Calculated properties

r2SCAN with HSE06's shift predicts that amorphous hafnium zirconium yttrium oxynitride (Hf0.4Zr0.4Y0.2O1.405N0.33) (remark: a learned potential made the glass) has a computed Tauc gap of 3.715 eV and a refractive index at 633 nm of 2.266.
r2SCAN+rVV10 predicts that amorphous Si0.57Al0.43O1.78 (remark: a learned potential made the glass) has a harmonic heat capacity (500 K) of 0.988 J/(g K) and a harmonic heat capacity (600 K) of 1.05 J/(g K).
r2SCAN+rVV10 gives amorphous Si66B34 oxynitride with 39% N (remark: a learned potential made the glass; the cells have voids) a harmonic heat capacity (500 K) of 1.04 J/(g K) and a harmonic heat capacity (600 K) of 1.12 J/(g K).
r2SCAN+rVV10 gives amorphous Si66La34 oxide (remark: a learned potential made the glass) an electronic dielectric constant of 2.92 and a static dielectric constant of 9.82.
r2SCAN+rVV10 predicts that amorphous silicon barium oxynitride (Si0.87Ba0.13O0.66N0.807) (remark: a learned potential made the glass; this method failed its lab check; its conductivities tend to be low) has a Allen-Feldman thermal conductivity (600 K) of 1.13 W/(m K).
DFT-HSE06 gives C_i in amorphous O-Zn-Sn (20 at.% Zn and 20 at.% Sn, balance O) (mean over sites) (remark: this method failed its lab check; a learned potential made the glass; only 2 of 6 sites gave a value) a transition level above valence band (+2/+1) of 2.69 eV, a transition level below conduction band (+2/+1) of -0.11 eV, a transition level above valence band (+1/0) of 2.32 eV and a transition level below conduction band (+1/0) of 0.26 eV.
r2SCAN+rVV10 gives amorphous Si0.74Al0.26O1.87 (remark: a learned potential made the glass; the cells have voids) a Cahill-Pohl minimum thermal conductivity at 300 K of 1.1 W/(m K), a Cahill-Pohl minimum thermal conductivity at high temperature of 1.3 W/(m K), a longitudinal speed of sound of 6.04 km/s and a transverse speed of sound of 3.63 km/s.
DFT-HSE06 gives amorphous Se0.66Ge0.19Si0.15 (remark: a learned potential made the glass) a computed gap without tail states of 2.316 eV.